With r²SCAN+rVV10 on rescaled r²SCAN geometries, we obtain for N bound to the Ni vacancy in Ni₂Al₃ intermetallic (P3̄m1, #164) (remark: not checked against measurements; the lowest interstitial has a host atom off its site, which may take a high barrier to reach; in the undisturbed crystal it would dissolve less, bind to vacancies more strongly and perhaps move faster) a log10 of the vacancies per host atom needed to trap half of the N (100 °C) of -16.3, a log10 of the vacancies per host atom needed to trap half of the N (400 °C) of -8.8 and a log10 of the vacancies per host atom needed to trap half of the N (800 °C) of -5.3.
Calculations on N trapped at a vacancy of B in HfB2 (P6/mmm) with PBEsol on rescaled r²SCAN geometries (remark: not checked against measurements) yield a log10 of the vacancies per host atom needed to trap half of the N (100 °C) of -43.5, a log10 of the vacancies per host atom needed to trap half of the N (400 °C) of -24.4 and a log10 of the vacancies per host atom needed to trap half of the N (800 °C) of -15.6.